the gas-phase abstraction WCl5 + GeH3 → WCl4 + GeH3Cl by ωB97X-D3(BJ) => r(W–Cl) of the reacting bond in the first reactant 2.30 Å, Mayer bond order in reactant 1 of the W–Cl bond involved in the reaction 1.10, net charge on the W atom in reactant 1 by Hirshfeld partitioning 0.51 e